Computed values

| compound | symmetry | functional | result |
|---|---|---|---|
| AlB2-type ZrB2 | P6/mmm | DFT-r2SCAN | electronic density of states near the Fermi level (within about 0.2 eV) 0.102 states/eV per atom |
| CoRhFeSi | F-43m | HSE12s | electronic density of states near the Fermi level (within about 0.2 eV) 0.120 states/eV per atom; electron spin polarization in an energy window around E_F 100 %; maximum spin magnetic moment on a single atom 3.694 μB |
| Ca2HgNBi | P4/mmm | rVV10 | electronic density of states near the Fermi level (within about 0.2 eV) 0.339 states/eV per atom |
| Mo2GeN | P6_3/mmc | DFT (LDA) | electronic density of states near the Fermi level (within about 0.2 eV) 1.067 states/eV per atom |